α-cristobalite SiO2(101) with 4.9 single silanols per nm², band of the bend of OH bonded to Hf and Si (one mode per cell) at the reacting site after the step O-HfCl3* + tBuOH → O-HfCl2(OtBu)* + HCl (earlier: HfCl4 binds at O-H and loses Cl as HCl), 1.6 nm² cell; DFT (PBEsol) (remark: such values missed their lab check in r2SCAN+rVV10; the product may have lower forms); harmonic frequency: 1044 cm-1
sapphire (Al₂O₃), interstitial Ta atom, charge +1, spin 1, about S6 symmetry, nucleus: Al with 6 O at 1.79 to 2.23 Å, 2.3 Å from the atom with the most spin, mean of 2 alike; hybrid DFT (HSE06); ²⁷Al quadrupolar coupling constant: -13.9 MHz; EFG asymmetry (Vxx − Vyy)/Vzz: 0.00; net unpaired spin inside the atomic Voronoi polyhedron: 0.023 electrons; net s-electron spin within the atom's projector augmented-wave sphere: -0.005 electrons; spin-up minus spin-down p occupation in the atom's PAW sphere: -0.001 electrons; integrated d spin density inside the atomic PAW sphere: 0.006 electrons
a-InGaZnO₄ (6.9 OH/nm²), band of the bend of OH bonded to two Zn (the higher in wavenumber of 2 such; one mode per cell) at the reacting site after the step O-H* + O-AlMe2* → (O)2AlMe* + CH4 (earlier: AlMe3 monomer binds at O-H and loses Me as CH4), computational cell 1.2 nm² in area; rev-vdW-DF2 (remark: such values missed their lab check in r2SCAN+rVV10; one small patch, and a learned potential made the glass; the product may have lower forms); harmonic frequency: 897 cm-1
amorphous mixed oxide of indium, gallium and zinc in the atomic proportions 4:1:1, O atom (bonded to 2 In, 1 Ga and 1 Zn; 2.96 Å from the defect) at an O vacancy with one H 3.6 Å away (charge -1; as H on metal; the missing O was bonded to 2 In, 1 Ga and 1 Zn; the metals nearest to the vacant site are Zn at 1.8 Å, In at 1.8 Å, Zn at 2.5 Å, In at 2.7 Å and In at 3.5 Å); DFT (r2SCAN) (remark: such values missed their lab check; a learned potential made the glass; it may ionize in a larger cell; metals trap two of the electrons, and in HSE06 such forms are almost never as stable as charge +1); ¹⁷O quadrupole coupling constant (C_Q): 2.54 MHz; electric-field-gradient (EFG) asymmetry η: 0.83
gaseous SnCl2(SMe2), name: dichloro(dimethyl sulfide)tin; binary-encounter-Bethe (BEB) theory on Hartree-Fock orbitals with an ωB97M-V threshold (remark: this method missed its lab check); peak value of the total electron ionisation cross-section Q_ion: 19.4 Å²
the aqueous cleavage of the Ge-O bond of Ge(OH)3-OGe(OH)3 (a cluster model of GeO2) by HF, 1 further explicit water, etchant at 1 mol/L, associative path; r2SCAN-D4/SMD//B3LYP-D4 (remark: this method missed its lab check); Gibbs energy of activation at 25 °C taken as the largest increase from the reactants or any preceding minimum: 24.7 kJ mol⁻¹; per-bond log10 TST rate (rate in s⁻¹) for 1 M etchant at T = 25 °C: 8.5
diffusive transport of magnesium along the Σ5[001](210) symmetric tilt GB in molybdenum (bcc); DFT (PBEsol) (remark: the same calculation in r2SCAN missed its lab check; may depend on the cell's width); sum of migration energy along [001] and any defect formation energy: 2.83 eV; sum of migration energy along [1-20] and any defect formation energy: 3.36 eV; minimum activation energy over directions, referenced to bulk diffusion: -1.32 eV; lowest grain-boundary diffusion activation energy relative to bulk, including the segregation energy: -1.85 eV
zinc blende CdTe, vacancy–vacancy complex (V_Cd–V_Te), charge 0, atom: Te with 3 Cd at 2.77 to 2.79 Å, 2.5 Å from the defect; HSE06 ΔSCF on r2SCAN geometries (remark: such values missed their lab check, which had only other elements); Te 3d XPS chemical shift relative to the defect-free host: -0.54 eV
a single Al adatom at a close-packed step of Nb(110); transition-state theory on RPBE with PBEsol's prefactor (remark: the same calculation in r2SCAN+rVV10 missed its lab check on barriers; the slab's magnetism may be an artefact; the prefactor is assumed, and may be tenfold off); step-edge exchange rate per path for adatom descent at 25 °C: 1e+06 s⁻¹; step-edge exchange rate per path for adatom descent at 100 °C: 2.1e+07 s⁻¹; step-edge exchange rate per path for adatom descent at 250 °C: 6.4e+08 s⁻¹; step-edge exchange rate per path for adatom descent at 400 °C: 4.3e+09 s⁻¹
breaking of the Si-Ge bond in a cluster model of SiGe, Si(GeH₃)₂(OH)-GeH₃, on reaction with NH₂O⁻ in the aqueous phase, 3 additional explicit H₂O, etchant at 1 mol L⁻¹, associative reaction path; r2SCAN-D4/SMD//B3LYP-D4 (remark: this method missed its lab check; ωB97M-V's barriers for Ge and SiGe are far above those from measured etch rates); Gibbs energy of activation at 25 °C taken as the largest increase from the reactants or any preceding minimum: 40.1 kJ mol⁻¹; per-bond log10 TST rate (rate in s⁻¹) for 1 M etchant at T = 25 °C: 5.8
As dangling bond with two Ga and one Al back bonds near the interface between Al₂O₃ and As-terminated GaAs(001), 1.0 Å into the GaAs from interface 2, the lower As-terminated (001) face of GaAs against Al2O3, total charge 0, reaction: As-H + H′2 → As-H′ + HH′; DFT (r2SCAN) (remark: one path at one site in one model; only H's modes are counted; not checked against measurements); zero-point vibrational energy (ZPVE) correction to the forward barrier height, with H: -0.043 eV; ΔE_ZPE‡ (forward, D): -0.031 eV; ZPVE correction to the reverse reaction barrier with H: -0.057 eV; ZPVE correction to the reverse reaction barrier with D: -0.040 eV; ZPE(final state) − ZPE(initial state), H isotope: 0.014 eV; reaction-energy shift from zero-point motion for ²H: 0.010 eV
adsorbate-free Ge(100) with buckled Ge-Ge dimers in a p(2×2) arrangement, adsorbed product of the step AlMe2(OiPr) → AlMe(OiPr)* + Me*, adsorbed at an areal density of 0.78/nm²; r2SCAN on r2SCAN+rVV10 geometries (remark: the product may have lower forms); change in vacuum level on adsorption (after minus before): -0.86 eV
Ni2Si in Pnma, dissolved Ir, rich limits set by the pure elements or spontaneous vacancies, ignoring other compounds; RPBE on r2SCAN geometries (remark: the same calculation in r2SCAN missed its lab check); Ni-rich equilibrium activation enthalpy of diffusion via V_Ni, with its most stable site as the zero of energy: 2.26 eV; Q (V_Ni mechanism, equilibrium, Si-rich, from the most stable site): 1.48 eV
Mg₃CdTe₄ in P-43m, Nb dopant on a Cd site, alloy with ordered site occupancies; hybrid DFT (HSE06) (remark: a charge may not be stable); maximum stable charge state, q_max: 2 e
Si_i point defect near the SiO₂-on-Si₃N₄ interface, 1.8 Å into the amorphous SiO2 from interface 1, bonded to 1 N + 2 O + 1 Si at charge +2, bonded to 2 O + 2 Si at charge 0; HISS (remark: one site in one model; a metastable level in HSE06; includes a wider rearrangement of the stack; the defect moves or rebonds away from this site; the same calculation in HSE06 missed its lab check); (+1/0) charge transition level above the a-Si₃N₄ VBM: 1.91 eV
bare Si0.5Ge0.5(100), with buckled dimers (p(2×2)), one impact of a neutral 50 eV Ar atom, incident at 55° from the normal, on a line that passes 0.66 Å from Si 3.0 Å below the top and 1.91 Å from Si 1.8 Å below the top, slab at 0 K; r2SCAN molecular dynamics (remark: not checked against measurements; one trajectory, not a mean); kinetic energy Ek of Ar after scattering from the surface: 4.01 eV; final-to-initial energy ratio of scattered Ar: 8.0 %; θf (scattered Ar, from normal): 21 °; θ_scat of reflected Ar (measured from the incident direction): 143 °